Computed values

According to LDA, Pb2HfNbO6 (I4/mmm) has a near-Fermi-level density of states (DOS, window half-width ≈ 0.4 eV) of 0.368 states/eV per atom.
At the MGGAC level, fcc Ar (Fm-3m) (remark: doubtful) shows a harmonic average of the effective mass of holes over crystal directions of 2.964 m_e.
According to revM06, C5H8Se3 (C2/c) (on the lattice of C5H8Te3) has a calculated direct gap Eg,dir of 4.409 eV.
At the HSE06 level, Cl6 In2 Zr1 (#148) shows a calculated direct gap Eg,dir of 3.682 eV.
According to rVV10, Al4 Au1 Co3 (#156) (remark: without LO-TO splitting) has a highest Γ-point phonon frequency of 344 cm^-1.
According to HSE06+D3(BJ), Pt4 S4 Se6 Sn1 (#156) has a calculated Eg of 0.20 eV.
According to PBEsol, In1 Lu1 Ni1 Pd3 (#160) has a formation enthalpy of -0.59 eV per atom.
According to TASK, Hf4Se7Te (P3m1) (-4.5% biaxial strain in the (0001) plane) has a near-Fermi-level density of states (DOS, window half-width ≈ 0.4 eV) of 0.131 states/eV per atom.